{"compound": "*SiH3Br → *SiH2Br + *H on Mo5Si3(110) (Si-terminated)", "method": "harmonic transition-state theory on r2SCAN+rVV10//rev-vdW-DF2", "remark": "the same calculation in rev-vdW-DF2 missed its lab check on barriers; the barrier may be too low, as DFT didn't follow the whole path; it probably has a faster way to split", "log10 of the forward rate constant in s⁻¹ (200 °C)": 12.7, "log10 of the forward rate constant in s⁻¹ (300 °C)": 12.7, "log10 of the forward rate constant in s⁻¹ (400 °C)": 12.7, "log10 of the backward rate constant in s⁻¹ (300 °C, per site at unit coverages)": 6.2, "log10 of the reaction probability per collision from the gas (300 °C)": 0.0}
{"compound": "reaction Mo(CH2CHCH2)Cp(CO)2* + H* → MoCp(CO)2* + CH3CHCH2* on Mo(111)", "method": "harmonic transition-state theory on RPBE//rev-vdW-DF2", "remark": "the path may rise further; only an estimate, as no saddle converged", "log10 of the forward rate constant in s⁻¹ (200 °C, per site at unit coverages)": 4.8, "log10 of the forward rate constant in s⁻¹ (300 °C, per site at unit coverages)": 6.4, "log10 of the forward rate constant in s⁻¹ (400 °C, per site at unit coverages)": 7.5, "log10 of the backward rate constant in s⁻¹ (300 °C, per site at unit coverages)": -4.3}
{"compound": "the reaction Cu(iPr-amd)* → Cu* + iPr-amd* on Al-terminated θ-CuAl2(001) precovered with 6.6 CH3 per nm²", "system": "1.83 nm² cell, iPr-amd: N,N'-diisopropylacetamidinate", "method": "harmonic transition-state theory on rev-vdW-DF2", "remark": "this method missed its lab check on clean surfaces' barriers; the surface itself rearranges; the layer rearranges into a higher form than its reference, and a lower one may exist; may be too fast, as any rise to the separated fragments isn't counted", "log10 of the forward rate constant in s⁻¹ (200 °C)": -0.6, "log10 of the forward rate constant in s⁻¹ (300 °C)": 1.8, "log10 of the forward rate constant in s⁻¹ (400 °C)": 3.4, "log10 of the reaction probability per collision from the gas (300 °C, if the layer doesn't block it)": 0.0}
{"compound": "reaction Ir(acac)(CO)2* + H* → Ir(CO)2* + Hacac* on Si-terminated IrSi(011) (axes b < a < c)", "system": "Hacac: acetylacetone (enol), acac: acetylacetonate", "method": "harmonic transition-state theory on optB88-vdW//rev-vdW-DF2", "remark": "the same calculation in rev-vdW-DF2 missed its lab check on barriers; only an estimate, as no saddle converged", "log10 of the forward rate constant in s⁻¹ (200 °C, per site at unit coverages)": 0.9, "log10 of the forward rate constant in s⁻¹ (300 °C, per site at unit coverages)": 3.2, "log10 of the forward rate constant in s⁻¹ (400 °C, per site at unit coverages)": 4.8, "log10 of the backward rate constant in s⁻¹ (300 °C, per site at unit coverages)": -3.0}
{"compound": "formation of SiHF2* and an adsorbed fluorine atom from SiHF3* on silicon-terminated C49-type TiSi2(021) (Miller indices for a < c < b)", "method": "harmonic transition-state theory on optB88-vdW//rev-vdW-DF2", "remark": "the same calculation in rev-vdW-DF2 missed its lab check on barriers", "log10 of the forward rate constant in s⁻¹ (200 °C)": 5.7, "log10 of the forward rate constant in s⁻¹ (300 °C)": 6.7, "log10 of the forward rate constant in s⁻¹ (400 °C)": 7.4, "log10 of the backward rate constant in s⁻¹ (300 °C, per site at unit coverages)": 5.2, "log10 of the reaction probability per collision from the gas (300 °C)": -6.4}
{"compound": "reaction of adsorbed cyclo[C(CH)CHCHCHCH] with adsorbed O to adsorbed cyclo[C(C)CHCHCHCH] and OH on Ir(111)", "method": "harmonic transition-state theory on r2SCAN+rVV10//rev-vdW-DF2", "remark": "the same calculation in rev-vdW-DF2 missed its lab check on barriers", "log10 of the forward rate constant in s⁻¹ (200 °C, per site at unit coverages)": -0.7, "log10 of the forward rate constant in s⁻¹ (300 °C, per site at unit coverages)": 1.8, "log10 of the forward rate constant in s⁻¹ (400 °C, per site at unit coverages)": 3.5, "log10 of the backward rate constant in s⁻¹ (300 °C, per site at unit coverages)": 3.7}
{"compound": "reaction Ni(CH3CH(CH2)CH3)(tmeda)Cl* → Ni(tmeda)Cl* + CH3CH(CH2)CH3* on Al/Ni-terminated NiAl(110)", "system": "tmeda: tetramethylethylenediamine", "method": "harmonic transition-state theory on rev-vdW-DF2", "remark": "this method missed its lab check on barriers", "log10 of the forward rate constant in s⁻¹ (200 °C)": 2.1, "log10 of the forward rate constant in s⁻¹ (300 °C)": 4.0, "log10 of the forward rate constant in s⁻¹ (400 °C)": 5.4, "log10 of the backward rate constant in s⁻¹ (300 °C, per site at unit coverages)": -4.0}
{"compound": "the reaction Nb(CH3O)2* → Nb(CH3O)* + CH3O* on Si-terminated NbSi2(10-12)", "method": "harmonic transition-state theory on r2SCAN+rVV10//rev-vdW-DF2", "remark": "the same calculation in rev-vdW-DF2 missed its lab check on barriers; the saddle has no imaginary mode on a rigid slab", "log10 of the forward rate constant in s⁻¹ (200 °C)": 11.4, "log10 of the forward rate constant in s⁻¹ (300 °C)": 11.7, "log10 of the forward rate constant in s⁻¹ (400 °C)": 11.8, "log10 of the backward rate constant in s⁻¹ (300 °C, per site at unit coverages)": 8.2}